Computed values

Within PBEsol on HSE06 geometries, C on O's site next to Mg on Ga's site in β-Ga2O3 (C2/m) (charge 0, spin 1/2, on the O site with 3 Ga at a mean 1.91 Å and the Ga site with 6 O at a mean 2.00 Å, about C1 symmetry, nucleus: Ga with 3 O at 1.83 to 1.89 Å and 1 C at 1.93 Å, 1.93 Å from the atom with the most spin) (remark: the isotropic part lacks core polarization) is found to have an isotropic ⁶⁹Ga hyperfine coupling a of -75.7 MHz and an axial ⁶⁹Ga hyperfine coupling b (A∥ = a + 2b) of 9.26 MHz. A Zn atom (bonded to 4 O; 2.51 Å from the defect) at interstitial H (charge -1; as a hydroxyl; nearest metals Zn at 2.5 Å, In at 2.6 Å, In at 2.6 Å, Ga at 2.6 Å and In at 2.9 Å) in In-Ga-Zn oxide (amorphous, 3:1:1 metal atomic ratio) was studied in HSE06 on r2SCAN geometries (remark: such values missed their lab check; a learned potential made the glass; metals trap two of the electrons, and in HSE06 such forms are almost never as stable as charge +1; includes a lasting rearrangement of the glass), where its quadrupole coupling C_Q of ⁶⁷Zn equals -25.0 MHz. Within r2SCAN+rVV10 on rev-vdW-DF2 geometries, an ordered monolayer of the thiol C6H6S (R-SH → RS* + H*, R = phenyl, H* on a surface anion) on bare α-Al2O3(1-102) (4.11 molecules per nm², 2 per cell) (remark: not checked against measurements) is found to have a reaction energy per molecule (from the uncoated surface and the gas, negative if favourable) of -1.71 eV. Within HSE06 hybrid DFT, a Si atom (bonded to 3 O at 1.61 to 1.63 Å and 1 Si at 2.35 Å; 1.3 Å from the defect's centre; 4.8 Å into the amorphous SiO2 from the interface) at an O vacancy (charge 0; 4.4 Å into the amorphous SiO2 from the interface) in a stack of SiO2 on 4H-SiC(11-20) (remark: one small model of the interface) is found to have an intrinsic-atomic-orbital (IAO) charge of Si (ground state) of 1.42 e. Cu(P(CH3)3)(acac) adsorbed on Al-terminated θ-CuAl2(001) precovered with 10.9 Al per nm² (1.83 nm² cell, acac: acetylacetonate) was studied in r2SCAN+rVV10//rev-vdW-DF2 (remark: the same calculation in rev-vdW-DF2 missed its lab check on clean surfaces; the surface itself rearranges; an adsorbed state may be short-lived; it may split as it lands; a bond is so stretched that an adsorbate may be little more than its pieces; the clean surface was searched harder than the layer; it binds differently on the clean surface), where its change in adsorption energy from the clean surface (positive if weaker) equals 0.59 eV. The ligand transfer F* + SiCl2(CH3)2 → Cl* + SiFCl(CH3)2, which hands Cl to a top Si atom (originally bonded to 3 N and 1 F) on β-Si3N4(0001) (θ_F = 6.0 nm⁻², θ_NH = 6.0 nm⁻²) (1.50 nm² surface cell) was studied in ωB97M-V//r2SCAN+rVV10 with a CCSD(T) cluster correction (remark: r2SCAN+rVV10 missed its lab check on barriers), where its activation barrier (from the adsorbed state) equals 2.33 eV, its transition-state energy (relative to the separated reactants) equals 1.88 eV, its reverse barrier (from the adsorbed products) equals 2.27 eV and its overall barrier (largest rise from any state to a later one, desorption included) equals 2.33 eV. The band of the bend of CH bonded to two C and Ru (the 6th highest in wavenumber of 6 such; 2 modes per cell) at the reacting site before the step C5H5* + H* → CpH (earlier: CpH dissociates at a bond to H) on clean Ru(0001) (cell area 1.0 nm²) was studied in rev-vdW-DF2 (remark: not checked against measurements), where its infrared intensity (per cell, field normal to the surface) equals 13 km/mol. interstitial H in amorphous In-Sn-Zn oxide (In:Sn:Zn = 4:1:1) (charge +1, as a hydroxyl whose O is bonded to In at 2.23 Å, In at 2.25 Å, In at 2.29 Å, with the next O 2.05 Å from H) was studied in r2SCAN meta-GGA (remark: a learned potential made the glass; this method's wavenumbers just missed their lab check), where its harmonic O-H stretch wavenumber equals 3598 cm-1, its O-H bond length equals 0.972 Å and its Bader charge of H equals 0.59 e. Al on Hf's site next to Al on Hf's site in HfZrO4 (Pc) (polar orthorhombic phase, Hf and Zr in alternate (001) planes, charge -1, spin 1/2, about C1 symmetry, nucleus: Hf with 7 O at 2.05 to 2.31 Å, 3.61 Å from the atom with the most spin) was studied in PBEsol on HSE06 geometries (remark: this charge is never the stable one), where its net spin on the atom (in its Voronoi cell) equals 0.002 electrons. Within ωB97M-V//r2SCAN+rVV10 with a CCSD(T) cluster correction, the etch step (*O)SiF3 + CF3(g) → *OCF3 + SiF3(g) (CF3• breaking the last Si-O back bond, from the O side; once the site has reacted with 1 HF) on amorphous SiO2 with 4.1×10¹⁴ F atoms/cm² (initial Si site coordination: 3 F at 1.56/1.56/1.57 Å + 1 O at 1.60 Å, A_cell = 1.45 nm²) (remark: not checked against measurements; one patch of a glass that a learned potential made; one site of one small amorphous model; the surface is metastable, as it has a lower form) is found to have an adsorption energy before reaction (negative if bound) of -0.17 eV, a reaction energy (from the separated reactants to the separated products) of 1.53 eV and a reaction energy (from the separated reactants to the adsorbed products, before desorption) of 1.79 eV. Within HSE06 hybrid DFT, a Re substitutional on Ca (Re_Ca) in fluorite CaF2 (remark: spin-orbit coupling matters here, and is left out; less sure for a partly filled d or f shell; the host's gap may be too narrow) is found to have a transition level above valence band (+3/+2) of 3.33 eV, a transition level below conduction band (+3/+2) of 6.12 eV, a transition level above valence band (+2/+1) of 4.69 eV, a transition level below conduction band (+2/+1) of 4.75 eV, a transition level above valence band (+1/0) of 6.75 eV and a transition level below conduction band (+1/0) of 2.69 eV. the reaction Ir(MeCp)(chd)* → Ir(cyclo[C(CH2)CHCHCHCH])(chd)* + H* on Ir(211) precovered with 5.5 H per nm² (1.82 nm² cell, chd: 1,3-cyclohexadiene) was studied in r2SCAN+rVV10//rev-vdW-DF2 (remark: the same calculation in rev-vdW-DF2 missed its lab check on clean surfaces' barriers; it binds differently on the clean surface), where its energy of the transition state less that on the clean surface, both relative to the gas equals 0.42 eV. Within ωB97M-V/SMD//B3LYP-D4, HF2⁻-mediated Si–O bond scission in the SiO2 model cluster Si(OSiH3)(OH)2-OSiH3 in water (associative attack at 1 molar etchant, with 2 more water molecules included explicitly) (remark: this method missed its lab check) is found to have an electronic energy of the reactant complex relative to the separated reactants of -51.6 kJ/mol, an electronic energy of the first transition state relative to the separated reactants (Si-F forms) of -22.5 kJ/mol, an electronic energy of the first intermediate relative to the separated reactants (adduct) of -41.3 kJ/mol, an electronic energy of the second transition state relative to the separated reactants (H transfer) of -37.2 kJ/mol, an electronic energy of the second intermediate relative to the separated reactants (adduct) of -35.8 kJ/mol and an electronic energy of the third transition state relative to the separated reactants (Si-O breaks) of -35.4 kJ/mol. substitutional F at the O site in a-InGaZnO with In:Ga:Zn = 1:2:1 was studied in HSE06 (relaxed in HSE06) (remark: a learned potential made the glass; not checked against measurements; a lower hop is often missed; one hop doesn't show how mobile it is), where its standard deviation over sites of the lowest single-hop barrier (charge +1, F moves to another place) equals 0.41 eV. SiH2I2* dissociation to SiH2I* + I* over I-precovered (5.6 nm⁻²), Si-terminated tetragonal MoSi2(112) (surface cell area 1.24 nm²) was studied in harmonic transition-state theory on r2SCAN+rVV10//rev-vdW-DF2 (remark: the same calculation in rev-vdW-DF2 missed its lab check on clean surfaces' barriers; the surface itself rearranges; the layer rearranges into a higher form than its reference, and a lower one may exist; an adsorbed state may be short-lived; the barrier may be far too high, as the path may not begin at the reactant's lowest pose; the search may have missed a lower arrangement of the layer), where its log10 of the backward rate constant in s⁻¹ (300 °C, per site at unit coverages) equals 4.3. Within r2SCAN meta-GGA, tellurium-doped In2O3 (Ia-3) containing 9.5×10²⁰ cm⁻³ of substitutional Te_In (3.12% of that sublattice) (r2SCAN cell dimensions of the dopant-free crystal, periodic neutral dopants on 6-coordinate sites with O ligands, local point group 3, spin-orbit effects excluded) (remark: not checked against measurements; another form is close in energy, and other methods may prefer it) is found to have a Fermi level above the conduction band edge (undoped host with as many electrons in rigid bands) of 1.207 eV and a density of states at the Fermi level (undoped host with as many electrons in rigid bands) of 1.6e+21 per eV per cm³. An In atom (bonded to 6 O; to 5 O without the defect; 3.49 Å from the defect) at an O vacancy with one H 2.7 Å away (charge -1; as H on metal; the missing O was bonded to 1 In and 2 Zn; the metals nearest to the vacant site are Zn at 1.2 Å, Zn at 1.8 Å, In at 2.3 Å, Ga at 2.9 Å and Ga at 2.9 Å) in a-InGaZnO4 was studied in HSE06 on r2SCAN geometries (remark: such values missed their lab check, which had only other elements; a learned potential made the glass; metals trap two of the electrons, and in HSE06 such forms are almost never as stable as charge +1), where its quadrupole coupling C_Q of ¹¹⁵In equals -340 MHz. A Ni substitutional on Mg (Ni_Mg) in magnesium cadmium telluride (Mg3CdTe4) (P-43m, no. 215) (chemically ordered alloy) was studied in r2SCAN+rVV10, where its Bader charge of the Ni atom (defect charge +1) equals 0.45 e, its Bader charge of the Ni atom (defect charge 0) equals 0.50 e and its Bader charge of the Ni atom (defect charge -1) equals 0.27 e. The ligand transfer F* + SiCl3(CH3) → Cl* + SiFCl2(CH3), which hands Cl to a top Ga atom (originally bonded to 5 F) on GaF3(01-12) at its fivefold site (2.01 nm² cell) was studied in r2SCAN+rVV10 (remark: not checked against measurements), where its adsorption energy before reaction (negative if bound) equals -0.91 eV and its reaction energy (from the separated reactants to the adsorbed products, before desorption) equals -1.48 eV. Within rev-vdW-DF2, SiH3SiH2SiH2 adsorbate on Ni/Si-terminated NiSi(111) with a preadsorbed iPr-amd density of 1.3 nm⁻² (1.54 nm² cell, iPr-amd: N,N'-diisopropylacetamidinate) (remark: this method missed its lab check on clean surfaces; the clean surface's cell may differ in width) is found to have a change in adsorption energy from the clean surface (positive if weaker) of 0.09 eV. Within dielectric-dependent r2SCAN hybrid on r2SCAN geometries, the As vacancy at the Ga core of the Lomer edge dislocation in GaAs (F-43m) (Burgers vector 1/2⟨110⟩, line along ⟨110⟩, glide plane (001), core structure: 5/7 ring, one defect per 16.0 Å of line) (remark: the same calculation in r2SCAN missed its lab check in Si; may be much too strong, as the cell's other dislocations add to the shear; includes the potential of a charged line, which depends on the cell; the crystal between the cell's cores is strongly sheared) is found to have a binding energy to the dislocation (positive if they attract, charge +1) of 2.33 eV. Randomly placed Re atoms on Ni sites in Ni-Al compound NiAl (Pm-3m, no. 221) (defect-to-lattice-site ratio 2.8:100, corresponding to 6% of the nickel positions) was studied in DFT (PBEsol), where its typical distance from Re to the nearest Re equals 4.51 Å, its typical distance from Re to the nearest Ni equals 2.87 Å, its typical distance from Re to the nearest Al equals 2.52 Å, its typical distance from Ni to the nearest Ni equals 2.83 Å, its typical distance from Ni to the nearest Al equals 2.46 Å and its typical distance from Al to the nearest Al equals 2.84 Å. a 4-atom Bi cluster on bare Ge(100), with buckled dimers (p(2×2)) (unreacted with the surface) was studied in DFT (PBEsol) (remark: the same calculation in r2SCAN+rVV10 missed its lab check), where its energy of the heaped or upright form less the flat-lying form equals 0.30 eV. The reaction O-H* + AlMe2(OiPr) → O-AlMe(OiPr)* + CH4 (first ligand exchange) on hydroxylated monoclinic HfO2(-111), with 2.3 terminal OH, 2.3 bridging OH and 2.3 H2O per nm² (1.31 nm² cell) was studied in HSE06-D3(BJ)//r2SCAN+rVV10 (remark: r2SCAN+rVV10 missed its lab check on barriers), where its transition-state energy (relative to the separated reactants) equals -1.87 eV and its reverse barrier (from the adsorbed products) equals 2.42 eV.